Computed values

* tetragonal MnPt9Ga2 [P4/mmm, tetragonal]: r²SCAN calculated band gap 0.00 eV
* tetragonal CoPtCu [P4/nmm, tetragonal]: r²SCAN plasma frequency 6.60 eV, rms Fermi velocity 6.32 ×10⁵ m/s, resistivity times mean free path 8.18 ×10⁻¹⁶ Ω m², lowest plasma frequency 5.86 eV, highest plasma frequency 6.94 eV, resistivity times mean free path along best axis 6.89 ×10⁻¹⁶ Ω m²
* cubic TiFe [Pm-3m, cubic]: r²SCAN interband ε2 (3 eV) 33, interband ε2 (5 eV) 10
* rhombohedral Pd5Pt3 [R-3m, rhombohedral]: r²SCAN resistivity times mean free path along worst axis 5.67 ×10⁻¹⁶ Ω m², spin polarisation of current -10 %
* tetragonal Pu3V2N6 [I4/mmm, tetragonal]: r²SCAN magnetic moment 0.54 μB/atom
* orthorhombic HfTa3B4 [Pmm2, orthorhombic]: r²SCAN mean Bader basin volume (Hf) 12.2 Å³, mean Bader basin volume (Ta) 13.5 Å³, mean Bader basin volume (B) 10.0 Å³
* tetragonal MgPt7Sb2 [I4/mmm, tetragonal]: r²SCAN interband ε2 (0.5 eV) 47, interband ε2 (0.75 eV) 43, interband ε2 (1 eV) 41, interband ε2 (1.25 eV) 26, interband ε2 (1.5 eV) 27, interband ε2 (2 eV) 25
* hexagonal Ni2AsTe2 [P63/mmc, hexagonal]: r²SCAN+rVV10 shear modulus 14.8 GPa, Young's modulus 39.8 GPa, Poisson ratio 0.34, density 7.47 g/cm³, hydrostatic bulk modulus 24.8 GPa, universal anisotropy index 3.1
* C15H17NO2S [P21]: r²SCAN+rVV10 electrons per atom (filled shells, C 2p) 2.9, band centre from the valence band top (filled shells, C 2p) -4.28 eV, electrons per atom (filled shells, H 1s) 0.7, band centre from the valence band top (filled shells, H 1s) -5.17 eV, electrons per atom (filled shells, O 2p) 4.8, band centre from the valence band top (filled shells, O 2p) -3.39 eV
* La3Sn4Bi [I4/mcm]: r²SCAN interband ε2 (0.5 eV) 56, interband ε2 (0.75 eV) 32, interband ε2 (1 eV) 26, interband ε2 (1.25 eV) 29, interband ε2 (1.5 eV) 26, interband ε2 (2 eV) 21
* orthorhombic LaIrSe3 [Pnma, orthorhombic]: r²SCAN energy above hull 26 meV/atom, cohesive energy 5.06 eV/atom, density 8.42 g/cm³, formation energy with spin-orbit coupling -1.331 eV/atom
* Cs4H2S [I-42d]: r²SCAN+rVV10 volume 34.7 Å³/atom
* AlH5C6OCl2 [P-1]: r²SCAN+rVV10 calculated least direct gap 4.00 eV
* monoclinic potassium dichloroargentate(I) (KAgCl2) [P21/c, monoclinic]: r²SCAN+rVV10 volume 25.6 Å³/atom
* Ca3Y2ScTe6 [C2/m]: r²SCAN+rVV10 interband ε2 (0.5 eV) 2.1, interband ε2 (0.75 eV) 1.2, interband ε2 (1 eV) 7.2, interband ε2 (1.25 eV) 4.0, interband ε2 (1.5 eV) 2.5, interband ε2 (2 eV) 1.7
* MnRuAl12 [Amm2]: r²SCAN elastic constant (C44) 79.6 GPa, elastic constant (C55) 69.7 GPa
* Tc3Se4F [P-1]: r²SCAN+rVV10 calculated band gap 0.84 eV
* Zn3Ga6Sn [Cmc21]: r²SCAN states at the Fermi level per eV per atom of its element (Zn 3d) 0.011, states at the Fermi level per eV per atom of its element (Ga 4s) 0.087, states at the Fermi level per eV per atom of its element (Ga 4p) 0.29, states at the Fermi level per eV per atom of its element (Sn 5s) 0.061, states at the Fermi level per eV per atom of its element (Sn 5p) 0.45
* orthorhombic Y2Ga3Sn [Pmm2, orthorhombic]: r²SCAN mean Bader basin volume (Y) 17.4 Å³, mean Bader basin volume (Ga) 22.8 Å³, mean Bader basin volume (Sn) 29.8 Å³
* tetragonal Hf3Pt4Bi4 [I-42m, tetragonal]: HSE06 calculated least direct gap 0.74 eV, calculated band gap with spin-orbit coupling 0.47 eV, calculated least direct gap with spin-orbit coupling 0.61 eV
* cubic Ta2Ru6B [Fm-3m, cubic]: r²SCAN absorption of a small sphere in water (400 to 700 nm) 6.0 μm²/μm³, absorption of a small sphere in water (700 to 1350 nm) 4.7 μm²/μm³
* orthorhombic Cu3Au4Ga [Pmma, orthorhombic]: r²SCAN formation energy -0.08 eV/atom
* monoclinic Co2AsP [P21/m, monoclinic]: r²SCAN plasma frequency 3.65 eV, rms Fermi velocity 4.54 ×10⁵ m/s, resistivity times mean free path 17.6 ×10⁻¹⁶ Ω m², lowest plasma frequency 3.14 eV, highest plasma frequency 4.33 eV, resistivity times mean free path along best axis 12.7 ×10⁻¹⁶ Ω m²
* CaAgAu2 [P4/mmm]: r²SCAN states at Fermi level with spin-orbit coupling 0.28 per eV per atom
* triclinic La5Y11O24 [P1, triclinic]: r²SCAN volume 16.0 Å³/atom
* η-Hf3N2 [R-3m, rhombohedral]: r²SCAN (remark: metallic, and in good metals electrons carry most of the heat) electronic thermal conductivity by Wiedemann Franz at 300 K 25 W/(m K), bulk over shear modulus 1.47, longitudinal sound speed 5.61 km/s, transverse sound speed 3.35 km/s, mean sound speed 3.71 km/s, Debye temperature 459 K, minimum lattice thermal conductivity 1.2 W/(m K)
* tetragonal Mg4Cu [I4/m, tetragonal]: r²SCAN colour CIELAB (L*) 95, colour CIELAB (a*) 0.00, colour CIELAB (b*) -1, colour CIELAB (C*) 1
* tetragonal YNiRh2B [P4/mmm, tetragonal]: r²SCAN absorption of a small sphere in water (400 to 700 nm) 14 μm²/μm³, absorption of a small sphere in water (700 to 1350 nm) 2.6 μm²/μm³
* Ba2MgAg [Cmcm]: r²SCAN elastic constant (C11) 40.8 GPa, elastic constant (C12) 16.1 GPa, elastic constant (C13) 12.5 GPa, elastic constant (C22) 34.1 GPa, elastic constant (C23) 15.0 GPa, elastic constant (C33) 22.0 GPa
* orthorhombic Y2BiWO8 [Cmmm, orthorhombic]: r²SCAN mean Bader basin volume (Y) 12.4 Å³, mean Bader basin volume (Bi) 16.1 Å³, mean Bader basin volume (W) 8.8 Å³, mean Bader basin volume (O) 14.8 Å³
* tetragonal KLaZrO4 [P-421m, tetragonal]: r²SCAN mean Bader basin volume (K) 20.2 Å³, mean Bader basin volume (La) 18.6 Å³, mean Bader basin volume (Zr) 10.6 Å³, mean Bader basin volume (O) 15.7 Å³
* orthorhombic Rb2NaTiF6 [Immm, orthorhombic]: r²SCAN+U shifted to the HSE06 gap refractive index at long wavelengths 1.47, electronic permittivity 2.17, refractive index at 589 nm 1.48, birefringence at long wavelengths 0.007, birefringence at 589 nm 0.007, Abbe number 82